Computed values

[PBEsol] Zr-Ti-Sn compound ZrTiSn in P4/nmm, tetragonal: bulk modulus = 118 GPa
[PET-OMAD-S (machine-learned potential)] Sc2Pd4ZnIn in R-3m: bulk modulus = 128 GPa
[Stillinger-Weber (force field)] ordered Zn0.75Cd0.25S0.25Se0.5Te0.25 in Ima2, orthorhombic: bulk modulus = 72 GPa
[PBEsol] double perovskite Sr2CrNbO6 (remark: not the ground state): bulk modulus = 182 GPa
[PET-OMat-S (machine-learned potential)] cesium calcium indium bromide CsCaInBr6 in P312, trigonal: bulk modulus = 10 GPa
[PET-OMat-S (machine-learned potential)] La5NS4 in I4/mmm, tetragonal: bulk modulus = 78 GPa
[r2SCAN] Na2Fe2OSe2 in I4/mmm: bulk modulus = 60 GPa
[PBEsol] Pd-In compound Pd3In in Pm-3m, cubic: bulk modulus = 173 GPa
[PET-MAD-S 1.6 (machine-learned potential)] Sc-Rh-Pd compound Sc2RhPd in Immm, orthorhombic: bulk modulus = 123 GPa
[PET-OMat-S (machine-learned potential)] lanthanum manganese nitride La3Mn2N5 in Immm, orthorhombic (remark: not the ground state): bulk modulus = 132 GPa
[MACE-MPA-0 (machine-learned potential)] Y3GaSe4S2 in P1, triclinic: bulk modulus = 52 GPa
[PET-OMat-S (machine-learned potential)] ordered Si2.5Ge0.5C2 in Imm2, orthorhombic: bulk modulus = 164 GPa
[SevenNet-l3i5 (machine-learned potential)] manganese copper oxide MnCu3O4 in Fmmm, orthorhombic: bulk modulus = 129 GPa
[PBEsol] Pd-Co-Cu-In compound Pd2CoCuIn8 in I4/mmm, tetragonal: bulk modulus = 89 GPa
[PET-OMat-S (machine-learned potential)] Cu6BiPS8 in F-43m, cubic: bulk modulus = 66 GPa
[PBEsol] sodium cadmium indium sulfide NaCd2InS4 in Cm, monoclinic: bulk modulus = 47 GPa
[Stillinger-Weber (force field)] ordered Cd0.2Zn0.8S0.4Te0.6 in Cm, monoclinic: bulk modulus = 74 GPa
[SevenNet-0 (machine-learned potential)] SnSi2Ge3 in C2/m: bulk modulus = 52 GPa
[MACE-MPA-0 (machine-learned potential)] manganese boride MnB3 in C2/m, monoclinic: bulk modulus = 262 GPa
[PBEsol] ZnCdHgO3 in C2/m: bulk modulus = 71 GPa
[r2SCAN] lanthanum iron platinum boride LaFePtB2 in F222, orthorhombic: bulk modulus = 137 GPa
[MACE-MPA-0 (machine-learned potential)] ordered Sn0.2Ge0.8S0.4Se0.6 in R3m, rhombohedral: bulk modulus = 33 GPa
[r2SCAN] LuScCF2 in C2/m, monoclinic: bulk modulus = 112 GPa
[PBEsol] palladium tin antimonide Pd6SnSb2 in P-62m, hexagonal: bulk modulus = 155 GPa
[PBEsol] Ru-Ga-Al compound Ru3Ga2Al in Cmmm, orthorhombic: bulk modulus = 227 GPa
[PBEsol] Pd2AsSe in P21/c, monoclinic: bulk modulus = 110 GPa
[PBEsol] Zr3Rh2PdAlIn2 in Amm2, orthorhombic: bulk modulus = 143 GPa
[PET-MAD-S 1.6 (machine-learned potential)] Sr-Mg-Pd compound SrMgPd in Pnma, orthorhombic: bulk modulus = 43 GPa
[PBEsol] ordered CsRbTe0.25Se0.75 in I4mm, tetragonal: bulk modulus = 14 GPa
[PBEsol] Pt10In5Ga in P2/m: bulk modulus = 194 GPa
[HSE06] Ca3Bi3As2PSeS2 in P1, triclinic: bulk modulus = 53 GPa
[r2SCAN] LaLu3Te2SeS in Pm, monoclinic: bulk modulus = 74 GPa